Computed values

N substituting for O in a stack of amorphous Al2O3 sandwiched between W(110) electrodes, with 6.2 nm⁻² of excess O, d = 1.2 Å from the electrode's outermost plane, interface 1, 1 Al + 3 W coordination, 8.8×10¹³ cm^-2 / r2SCAN (remark: one site in one model) / number of Bader electrons that the electrode gains from the defect: -0.28 / length of the N atom's shortest bond, to Al: 1.84 Å / Bader charge of the N atom: -1.75 e
substitutional N at the O site in an amorphous HfO2 stack between TiN(111) electrodes with 5.2 extra O/nm², d = 1.3 Å from the electrode's outermost plane, interface 1, 1 Hf + 3 Ti coordination, 8.6×10¹³ cm^-2 / PBEsol (remark: one site in one model) / number of Bader electrons that the electrode gains from the defect: -0.24 / Bader charge of the N atom: -1.67 e
interstitial H in a stack of monoclinic HfO2(010) sandwiched between W(110) electrodes, 2.0 Å from the outermost atomic plane of the electrode at interface 1, 9.4×10¹³ cm⁻² / PBEsol (remark: one site in one model) / number of Bader electrons that the electrode gains from the defect: -0.37 / Bader charge of the H atom: -0.57 e
Cl_i in a supercell of m-ZrO2(010) between TiN(001) electrode slabs with an added 5.5 O per nm², 2.3 Å from the outermost atomic plane of the electrode at interface 1, 9.2×10¹³ cm⁻² / LAK (remark: one site in one model) / number of Bader electrons that the electrode gains from the defect: -0.53 / Bader charge of the Cl atom: -0.68 e
N in place of O in a stack of (010) monoclinic HfO2 between (111) Pt electrodes, d = 1.3 Å from the electrode's outermost plane, interface 1, 2 Hf + 1 Pt coordination, 9.4×10¹³ cm^-2 / r2SCAN (remark: one site in one model; the defect moves or rebonds away from this site) / number of Bader electrons that the electrode gains from the defect: -0.03 / length of the N atom's shortest bond, to Pt: 2 Å / Bader charge of the N atom: -1.01 e
O interstitial in a TaN(001)/monoclinic HfO2(001)/TaN(001) stack, 2.0 Å from the outermost atomic plane of the electrode at interface 2, 7.5×10¹³ cm⁻² / HSE06 (remark: one site in one model; unstable Bader basins) / number of Bader electrons that the electrode gains from the defect: -0.61 / Bader charge of the O atom: -1.36 e
substitutional H at the O site in amorphous Al2O3 between two Mo(110) electrodes, site in the amorphous Al2O3 film with 3 Al bonds, 8.8 Å from the electrode's outermost plane at interface 1, 8.9×10¹³ cm⁻² / LAK (remark: one site in one model; the defect moves or rebonds away from this site; unstable Bader basins) / number of Bader electrons that the electrode gains from the defect: 0.30 / Bader charge of the H atom: -0.81 e
Ti_Hf in an amorphous-HfO2 stack with Ti3AlC(001) electrodes on both sides, d = 2.2 Å from the electrode's outermost plane, interface 1, 1 Al + 5 O coordination, 7.2×10¹³ cm^-2 / HSE06 (remark: one site in one model; includes a false magnetism of the electrode) / number of Bader electrons that the electrode gains from the defect: -0.22 / Bader charge of the Ti atom: 1.77 e